Computed values

Compound & Symmetry & System & Theory & Remark & ²⁷Al Fermi contact coupling A$_{iso}$ [MHz] & ²⁷Al dipolar hyperfine coupling b (A$_∥$ = a$_{iso}$ + 2b) [MHz] \\
\hline
sapphire (Al$_2$O$_3$) & - & Ca atom occupying an Al lattice site complexed with a Cl atom occupying an O lattice site, charge +1, spin 1/2, about C1 symmetry, nucleus: Al with 6 O at 1.85 to 1.97 Å, 1.87 Å from the atom with the most spin & r2SCAN on HSE06 geometries & the isotropic part lacks core polarization & -11.7 & 0.68 \\
wurtzite AlN & P63mc & Be on Al's site next to a vacancy of Al, charge -1, spin 3/2, about Cs symmetry, nucleus: Al with 4 N at 1.87 to 1.91 Å, 3.67 Å from the atom with the most spin, mean of 2 alike & DD-PBE0 on HSE06 geometries & a state with opposed spins is lower; the ground state is unsure; the isotropic part lacks core polarization & -8.73 & 0.35 \\